Computed values

Q: What does r²SCAN ΔSCF give for a Zn atom (with a share of the trapped electrons; neighbours O at 1.90, 1.99 and 2.29 Å; nearest metal Zn at 2.40 Å; 1.69 Å from the defect) at an O vacancy (charge 0; the missing O was bonded to 1 Ga and 3 Zn; nearest metals Zn at 1.7 Å, Zn at 1.8 Å, Zn at 1.9 Å, Ga at 3.0 Å and Zn at 3.2 Å) in Ga-Zn-O in the amorphous phase (Ga:Zn at. ratio 1:2) (remark: not checked against measurements; a learned potential made the glass; includes a lasting rearrangement of the glass)?
A: The core-level Zn 2p binding-energy shift (relative to its element's mean in the defect-free film) is -0.06 eV.